Calculated properties

r2SCAN+rVV10 gives Au2Sb3 (R-3m) a volume-specific absorption cross-section σ_abs/V of a small sphere in H₂O (400–700 nm) of 6.1 μm²/μm³ and a volume-specific absorption cross-section σ_abs/V of a small sphere in H₂O (700–1350 nm) of 1.7 μm²/μm³.

DFT-r2SCAN gives AlSiSr (P-6m2) a volume-specific absorption cross-section σ_abs/V of a small sphere in H₂O (400–700 nm) of 12 μm²/μm³ and a volume-specific absorption cross-section σ_abs/V of a small sphere in H₂O (700–1350 nm) of 12 μm²/μm³.